At the PBEsol ΔSCF on r2SCAN+rVV10 geometries level, a surface Zr atom (bonded to 6 O, and to Cl of the adsorbate; 1.6 Å below the adsorbate-free surface's top heavy atom) beside the adsorbed product of the step O-H* + SiH2Cl2 → O-SiH2Cl* + HCl on hydroxylated monoclinic ZrO2(-111), with 4.5 bridging OH per nm² (coverage 0.75 per nm²) (remark: its lab check passed, but had no case like this; its calibration, in a metal, may not carry over; the product may have lower forms; less sure for a transition metal in a compound) shows a Zr 3d5/2 binding energy (referenced to the vacuum level of the adsorbate-free surface, calibrated to one measured line) of 185.80 eV.